First-principles data

r2SCAN on HSE06 geometries predicts that a V$_\text{Si}$-N$_\text{C}$ pair in β-carborundum (3C, charge state 0, S = 3/2, approx. C_3v symmetry) (remark: a state with opposed spins is lower; not HSE06's ground state) has a combined contribution of all carbon atoms to the net spin magnetisation of 2.81 electrons, a combined contribution of all nitrogen atoms to the net spin magnetisation of 0.07 electrons and a combined contribution of all silicon atoms to the net spin magnetisation of 0.12 electrons.